compound & symmetry & method & calculated absorption onset energy minus bandgap [eV] & E_onset (direct absorption, α = 10/μm) [eV] & α at 589 nm (direct transitions only) [per μm] & photovoltaic efficiency limit of a 0.5 μm film from direct optical transitions [%] \\
\hline
Fe13Ti7O30 & P1 & r2SCAN+U shifted to the HSE06 gap & 0.40 & 2.81 & 1.9 & 21.5 \\